Calculated properties

r2SCAN run on RuSc₆Ge₂ [P6̄2m] finished: real part of the dielectric function at 633 nm = 7.8, Im(ε) at 633 nm = 12
r2SCAN run on Y2IrPd [Fm-3m] finished: real part of the dielectric function at 633 nm = -6.9, Im(ε) at 633 nm = 14
r2SCAN run on ScAg5Zn2 [Amm2] finished: real part of the dielectric function at 633 nm = -8.0, Im(ε) at 633 nm = 14
r2SCAN run on PdTeS [C2/m] finished: real part of the dielectric function at 633 nm = -2.7, Im(ε) at 633 nm = 15
r2SCAN run on MgY₂ [P4/mmm] finished: real part of the dielectric function at 633 nm = 0.25, Im(ε) at 633 nm = 14
r2SCAN+U run on NiSbO4 [I41md] finished: real part of the dielectric function at 633 nm = -0.61, Im(ε) at 633 nm = 3.5
r2SCAN run on GaAu₄Hf [Cmmm] finished: real part of the dielectric function at 633 nm = 6.6, Im(ε) at 633 nm = 20
r2SCAN run on InPt₂Mg₂Sc₅ [P4/mbm] finished: real part of the dielectric function at 633 nm = 0.32, Im(ε) at 633 nm = 15
r2SCAN run on WSr₃N₃ [P6₃/m] finished: real part of the dielectric function at 633 nm = 7.3, Im(ε) at 633 nm = 1.4
r2SCAN run on Al₂Ag₅Sr [Immm] finished: real part of the dielectric function at 633 nm = -18, Im(ε) at 633 nm = 9.2
r2SCAN run on Cu₂Pt₃ [P3̄m1] finished: real part of the dielectric function at 633 nm = -14, Im(ε) at 633 nm = 18
r2SCAN run on CaIr2In5 [Immm] finished: real part of the dielectric function at 633 nm = -1.7, Im(ε) at 633 nm = 20
r2SCAN run on Sn₂ZnAgBa₂ [P6̄m2] finished: real part of the dielectric function at 633 nm = -2.7, Im(ε) at 633 nm = 15
r2SCAN run on Rh₂NiSc₄ [R3̄m] finished: real part of the dielectric function at 633 nm = -5.6, Im(ε) at 633 nm = 14
r2SCAN run on In₂Zn₂Ag₅ [P1̄] finished: real part of the dielectric function at 633 nm = -24, Im(ε) at 633 nm = 17
r2SCAN run on InHf₄C₂S [P6̄m2] finished: real part of the dielectric function at 633 nm = 3.4, Im(ε) at 633 nm = 16